Task: estimate the r²SCAN result for hexagonal Al9Fe2Ca in P6/mmm, No. 191.
Answer: maximum ρλ over the transport axes 63.3 ×10⁻¹⁶ Ω m²

Q: What does r²SCAN give for rhombohedral Ga2Zn15Mg2 in R-3m, No. 166?
A: The maximum ρλ over the transport axes is 15.5 ×10⁻¹⁶ Ω m².

Task: estimate the r²SCAN result for tetragonal Cu6Sr2P5 in I4/mmm, No. 139.
Answer: maximum ρλ over the transport axes 40.3 ×10⁻¹⁶ Ω m²

Q: What does r2SCAN+rVV10 give for tetragonal SrBa2Te2 in P4/mbm, No. 127?
A: The maximum ρλ over the transport axes is 201 ×10⁻¹⁶ Ω m².

Task: estimate the r²SCAN result for hexagonal InRhU in P-62m, No. 189.
Answer: maximum ρλ over the transport axes 36.4 ×10⁻¹⁶ Ω m²

Q: What does r²SCAN give for tetragonal RhZn2O4 in P4_122, No. 91?
A: The maximum ρλ over the transport axes is 302 ×10⁻¹⁶ Ω m² and the spin polarization of the current is -100 %.

Q: What does r²SCAN give for hexagonal Pd6MgTe2 in P-62m, No. 189?
A: The maximum ρλ over the transport axes is 21.7 ×10⁻¹⁶ Ω m².

Q: What does r²SCAN give for tetragonal PdLaSr2Ba in P4/mmm, No. 123?
A: The maximum ρλ over the transport axes is 43.7 ×10⁻¹⁶ Ω m².

Task: estimate the r²SCAN result for orthorhombic Y4SnCBi in Cmcm, No. 63.
Answer: maximum ρλ over the transport axes 31.5 ×10⁻¹⁶ Ω m²

Task: estimate the r²SCAN result for tetragonal Pt2ScCa in P4/mmm, No. 123.
Answer: maximum ρλ over the transport axes 11.0 ×10⁻¹⁶ Ω m²

Q: What does r2SCAN+rVV10 give for Au2SnTe3 in Imm2?
A: The maximum ρλ over the transport axes is 138 ×10⁻¹⁶ Ω m².

Task: estimate the r²SCAN result for monoclinic PtRh2Ru3 in C2/m, No. 12.
Answer: maximum ρλ over the transport axes 6.78 ×10⁻¹⁶ Ω m²

Q: What does r²SCAN give for triclinic Ag3As2O8 in P-1, No. 2?
A: The maximum ρλ over the transport axes is 270 ×10⁻¹⁶ Ω m² and the spin polarization of the current is -100 %.

Q: What does r²SCAN give for tetragonal GaNi6Cr in P4/mmm, No. 123?
A: The maximum ρλ over the transport axes is 16.5 ×10⁻¹⁶ Ω m² and the spin polarization of the current is 7 %.

Task: estimate the r²SCAN result for orthorhombic IrV12Ge3 in Pmmm, No. 47.
Answer: maximum ρλ over the transport axes 18.1 ×10⁻¹⁶ Ω m²

Task: estimate the r²SCAN result for orthorhombic NiTaB3 in Cmcm, No. 63.
Answer: maximum ρλ over the transport axes 15.7 ×10⁻¹⁶ Ω m²